Calculated properties

| Compound | Space group | Method | Theoretical maximum gap around the Fermi energy [eV] | Theoretical gap between the highest occupied and lowest unoccupied levels [eV] | observed |
|---|---|---|---|---|---|
| cubic barium stannate | Pm-3m, no. 221 | mBJ | 2.213 | 2.213 | band gap = 3.1 eV (perovskite) |